DFT results

[r2SCAN] Hf2S (P-3m1), (11-20) surface, 10.3 Å film: surface energy per unit area = 1.90 J m⁻²
[SevenNet-0 (machine-learned potential)] UReB₄ (Cmmm), (010) slab, 4.6 Å film: surface energy per unit area = 2.04 J m⁻²
[LDA] La4Ag3Sn (I4/mmm), (100) surface, 10.8 Å film (remark: doubtful: it includes the strain energy of another functional's geometry): surface energy per unit area = 0.89 J m⁻²
[HSE06] Sc₅AsTe₅ (C2/m), (100) slab, 6.0 Å film (remark: doubtful: it includes the strain energy of another functional's geometry): surface energy per unit area = 1.00 J m⁻²
[HSE06] GaAl₂BP₄ (P3m1), (11-20) slab, 3.7 Å film: surface energy per unit area = 0.50 J m⁻²
[r2SCAN] InGa₃PAs₃ (P1), (010) slab, 8.1 Å film: surface energy per unit area = 0.65 J m⁻²
[HSE06] Hf4GeC2P (P-6m2), (11-20) surface, 8.3 Å film (remark: doubtful: it includes the strain energy of another functional's geometry): surface energy per unit area = 2.36 J m⁻²
[PBEsol] CaIrSn₃ (I4mm), (100) slab, 7.1 Å film (remark: doubtful: the cells may differ in a second way, such as a distortion that only some of them made, so their differences needn't come from the stated change): surface energy per unit area = 0.78 J m⁻²
[LDA] Sc₄RhPt₂Zn (R-3m), (10-10) slab, 6.6 Å film (remark: doubtful: it includes the strain energy of another functional's geometry): surface energy per unit area = 1.89 J m⁻²
[HSE06] Pt₃Sn₂ (Pnma), (001) slab, 8.8 Å film (remark: doubtful: it includes the strain energy of another functional's geometry): surface energy per unit area = 0.92 J m⁻²
[HISS] sodium aluminum hydride (I4₁/a), (101) slab, 13.5 Å film (remark: doubtful: it includes the strain energy of another functional's geometry): surface energy per unit area = 0.22 J m⁻²
[r2SCAN] Sc3RuPt2 (P4/mmm), (110) surface, 7.0 Å film: surface energy per unit area = 1.71 J m⁻²
[GAM] SrCaAuAl (Amm2), (010) slab, 8.7 Å film (remark: doubtful: it includes the strain energy of another functional's geometry): surface energy per unit area = 0.64 J m⁻²
[PBEsol] BaScTe₃ (C2/m), (110) slab, 11.0 Å film: surface energy per unit area = 0.26 J m⁻²
[LDA] YCuBC (P4/nmm), (100) slab, 7.1 Å film (remark: doubtful: it includes the strain energy of another functional's geometry): surface energy per unit area = 2.21 J m⁻²
[r2SCAN] ZrSi2-type hafnium digermanide, (100) slab, 3.8 Å film: surface energy per unit area = 1.56 J m⁻²
[PBEsol] HfTiAsP (P-3m1), (11-20) surface, 9.0 Å film: surface energy per unit area = 1.91 J m⁻²
[PET-MAD-S 1.6 (machine-learned potential)] Ta₂NbW₅ (I4/mmm), (100) slab, 6.8 Å film: surface energy per unit area = 3.15 J m⁻²
[vdW-DF-cx] V2RhPd2 (I4/mmm), (101) surface, 8.0 Å film (remark: doubtful: it includes the strain energy of another functional's geometry): surface energy per unit area = 2.92 J m⁻²
[r2SCAN] BaTiNiAs2 (I-4m2), (100) surface, 6.0 Å film: surface energy per unit area = 1.23 J m⁻²
[r2SCAN+rVV10] NbRhNi2 (Pmmn), (001) surface, 4.6 Å film: surface energy per unit area = 3.00 J m⁻²
[HSE06] Sc6FeZn5 (Immm), (001) surface, 6.9 Å film (remark: doubtful: it includes the strain energy of another functional's geometry): surface energy per unit area = 1.42 J m⁻²
[r2SCAN] L12 VPd₃, (111) slab, 6.6 Å film: surface energy per unit area = 1.63 J m⁻²
[EAM (force field)] PtAu (P4/nmm), (110) slab, 7.9 Å film: surface energy per unit area = 0.86 J m⁻²
[r2SCAN] Ca6S5 (C2/m), (010) surface, 11.9 Å film: surface energy per unit area = 0.99 J m⁻²
[r2SCAN+SOC] ZrNi5B2 (Immm), (100) surface, 5.1 Å film (remark: doubtful: it includes the strain energy of another functional's geometry): surface energy per unit area = 2.68 J m⁻²
[HSE12s] FrMnBr₃ (P6₃/mmc), (10-10) slab, 6.6 Å film (remark: not the ground state; doubtful: it includes the strain energy of another functional's geometry): surface energy per unit area = 0.08 J m⁻²
[rigid-ion Morse (force field)] BZO (R-3c), (11-20) slab, 8.9 Å film (remark: doubtful): surface energy per unit area = 2.13 J m⁻²
[MS-PBEl] Pt2CuGa (I4/mmm), (100) surface, 7.9 Å film (remark: doubtful: it includes the strain energy of another functional's geometry): surface energy per unit area = 1.84 J m⁻²
[PET-OMat-S (machine-learned potential)] Co₂Pt₅Ni₃ (C2/m), (100) slab, 4.1 Å film: surface energy per unit area = 2.28 J m⁻²
[optB88-vdW] Zr₂InAl (I4/mmm), (100) slab, 8.6 Å film (remark: doubtful: it includes the strain energy of another functional's geometry): surface energy per unit area = 1.49 J m⁻²
[PBEsol] NaAgCdSe₂ (P3m1), (11-20) slab, 4.3 Å film: surface energy per unit area = 0.35 J m⁻²